According to PET-OMat-S (machine-learned potential), tetragonal F2 Sn1 (P41212) (+1.6% uniaxial strain along [100], other dimensions held) has a lowest ω_opt(Γ) (< 0 if imaginary) of 33.11 cm^-1.

According to PET-OMat-S (machine-learned potential), hexagonal As1 Cs2 Se1 Y1 (P-6m2) (+1.6% uniaxial strain along [11-20]) (remark: doubtful: it relaxed to a cell whose proportions differ from the given one's by over 8%) has a lowest ω_opt(Γ) (< 0 if imaginary) of 19.60 cm^-1.